Computed values

Q: What does DFT-PBEsol give for a tantalum dopant on a hafnium site (TaHf) in HfNb2CN2 (P-3m1) (1 in 4)?
A: The D(E) averaged from about 0.4 eV below to about 0.4 eV above EF is 0.378 states/eV per atom.